First-principles data

crystal & symmetry & case & functional & cell volume per atom [A^3/atom] \\
\hline
Ta3NbS8 & R-3m & - & r2SCAN+rVV10 & 19.9 \\
Pb0.867Cd0.133S & Fm-3m & random alloy & r2SCAN+rVV10 & 25.4 \\